Hf2TaW2N5 [P3m1] / DFT (r2SCAN) / theoretical band gap 0.00 eV
SP2O6F2 [P-3] / SevenNet-l3i5+D3(BJ) (machine-learned potential) / lowest optical phonon at the zone centre (negative if imaginary) -366.9 cm⁻¹
B5P2AsSb2 [R3m] / PET-MAD-S 1.6 (machine-learned potential) / bulk modulus 135 GPa
ordered PbZnSe1.5Te0.5 [R3m] / mTASK / hole mass (harmonic mean over directions) 0.615 m_e
RbCsMgBrCl3 [I4mm] / PBEsol+D3(BJ)+SOC / theoretical smallest direct gap 4.690 eV
NaBe4As3 [R-3m] / PET-MAD-S 1.6 (machine-learned potential) / volume 15.8 Å³ per atom
BeCdGe2Bi4 [I-4] / hybrid DFT (HSE06) / volume 31.2 Å³ per atom
titanium dioxide (TiO2) [Pna21] / DFT (PBEsol) / lattice constant a 5.893 Å / lattice constant b 8.333 Å / lattice constant c 5.892 Å / density 1.833 g/cm³ / mean distance to the nearest neighbour 1.804 Å / shortest distance from O to its first shell of neighbours 1.804 Å [lab value: TiO2 (phase not stated): density = 4.24 g/cm³ (ceramic, true density)]
NaAlSnTe3Se [P1] / PET-OMat-S (machine-learned potential) / energy of formation -0.53 eV per atom
ordered AlP0.2As0.4Sb0.4 [Imm2] / mTASK / theoretical band gap 2.13 eV
Ge2NiF6 [P-3] / rVV10 / volume 14.1 Å³ per atom
ordered Ta0.25Nb0.75NO [Cm] / hybrid DFT (HSE06) (remark: doubtful: it includes the strain energy of another functional's geometry) / energy of mixing from TaNO and NbNO in the C2/m structure 5.103 meV/atom
ordered K0.5Rb0.5MgBi [P4mm] / PET-MAD-S 1.6 (machine-learned potential) / volume 34.7 Å³ per atom
InAl5As4P2 [P3m1] / DFT (r2SCAN) / mean electron mass 0.40 electron masses
SrPbCu2P2 [P-3m1], on the lattice of SrPbCu2As2 / hybrid DFT (HSE06) (remark: without LO-TO splitting) / top optical phonon 205 cm⁻¹
TaNb2MoCo2 [Fmm2] / DFT (PBEsol) / resistivity at 300 K 59.2 μΩ cm